DFT results

tetragonal Ba<sub>8</sub>O(O<sub>2</sub>)<sub>7</sub> in I4mm, No. 107 | DFT-r2SCAN | hole self-trapping energy 1.16 eV | depth of the self-trapped hole's level 2.57 eV | depth of the level of a hole self-trapped on O 2.57 eV
orthorhombic Rb<sub>2</sub>CdZnH<sub>2</sub>Te<sub>2</sub> in Pna2<sub>1</sub>, No. 33 | r2SCAN+rVV10 | formation energy -0.62 eV per atom
cubic intermetallic AcAl<sub>2</sub> in Fd-3m, No. 227, (110)-oriented surface | DFT-r2SCAN | work function 3.50 eV
tetragonal germanium(IV) sulfide (GeS<sub>2</sub>) in P4<sub>2</sub>/nmc, No. 137 | DFT-HSE06 | calculated band gap 2.24 eV; vs experiment: GeS2 (amorphous): optical gap = 3.15 eV
orthorhombic intermetallic Ti<sub>2</sub>TaMo<sub>3</sub>Ru in Pnma, No. 62 | DFT-r2SCAN | mean energy of a set of vacancies 3.06 eV
hexagonal NaCdAlF<sub>6</sub> (sodium cadmium aluminum fluoride) in P6<sub>3</sub>22, No. 182 | r2SCAN+rVV10 | formation energy -3.23 eV per atom
CsK3MgBr6 in R-3c | DFT-HSE06 | calculated least direct gap 5.24 eV
triclinic WAs<sub>2</sub>O<sub>7</sub> in P1, No. 1, neutral point defect V<sub>O</sub> | DFT-r2SCAN | change of the net moment by a vacancy 0.00 μB